formula	space group	method	result
WCoRu<sub>2</sub>	P4/mmm	r²SCAN	PDOS(E<sub>F</sub>) of tungsten 5d orbitals per eV per atom of W 0.26; PDOS(E<sub>F</sub>) of cobalt 3d orbitals per eV per atom of Co 1.04; PDOS(E<sub>F</sub>) of ruthenium 4d orbitals per eV per atom of Ru 0.75
ZrV<sub>2</sub>B<sub>6</sub>	P6/mmm	r²SCAN	PDOS(E<sub>F</sub>) of zirconium 4d orbitals per eV per atom of Zr 0.26; PDOS(E<sub>F</sub>) of vanadium 3d orbitals per eV per atom of V 1.40; PDOS(E<sub>F</sub>) of boron 2p orbitals per eV per atom of B 0.079
Ca6PtZn5	Cmmm	r²SCAN	PDOS(E<sub>F</sub>) of calcium 3d orbitals per eV per atom of Ca 0.60; PDOS(E<sub>F</sub>) of platinum 5d orbitals per eV per atom of Pt 0.16; PDOS(E<sub>F</sub>) of zinc 3d orbitals per eV per atom of Zn 0.005
PdPt5Ga2	Pbam	r²SCAN	PDOS(E<sub>F</sub>) of palladium 4d orbitals per eV per atom of Pd 0.79; PDOS(E<sub>F</sub>) of platinum 5d orbitals per eV per atom of Pt 0.88; PDOS(E<sub>F</sub>) of gallium 4s orbitals per eV per atom of Ga 0.21; PDOS(E<sub>F</sub>) of gallium 4p orbitals per eV per atom of Ga 0.14
YPt<sub>2</sub>Cu<sub>3</sub>	P6/mmm	r²SCAN	PDOS(E<sub>F</sub>) of yttrium 4d orbitals per eV per atom of Y 0.35; PDOS(E<sub>F</sub>) of platinum 5d orbitals per eV per atom of Pt 0.13; PDOS(E<sub>F</sub>) of copper 3d orbitals per eV per atom of Cu 0.10
Zr<sub>3</sub>NbPd<sub>2</sub>	P4/mmm	r²SCAN	PDOS(E<sub>F</sub>) of zirconium 4d orbitals per eV per atom of Zr 0.98; PDOS(E<sub>F</sub>) of niobium 4d orbitals per eV per atom of Nb 1.20; PDOS(E<sub>F</sub>) of palladium 4d orbitals per eV per atom of Pd 0.22
NiInSe2	Cc	r²SCAN	PDOS(E<sub>F</sub>) of nickel 3d orbitals per eV per atom of Ni 0.46; PDOS(E<sub>F</sub>) of indium 5s orbitals per eV per atom of In 0.023; PDOS(E<sub>F</sub>) of indium 5p orbitals per eV per atom of In 0.030; PDOS(E<sub>F</sub>) of selenium 4p orbitals per eV per atom of Se 0.046
CaMgIn<sub>4</sub>	Immm	r²SCAN	PDOS(E<sub>F</sub>) of calcium 3d orbitals per eV per atom of Ca 0.36; PDOS(E<sub>F</sub>) of indium 5s orbitals per eV per atom of In 0.058; PDOS(E<sub>F</sub>) of indium 5p orbitals per eV per atom of In 0.29